Calculated properties

TiTaRuAl3 (space group Amm2) | MACE-MPA-0 (machine-learned potential) | ΔHf: -0.36 eV atom⁻¹
Rb2HfF6 (space group Fm-3m) | DFT (PBEsol) | ΔHf: -3.44 eV atom⁻¹